PBE0 gives Sb$_{2}$Te$_{3}$ [R$\bar{3}$m] (P = 4 GPa) a theoretical smallest direct gap of 0.306 eV.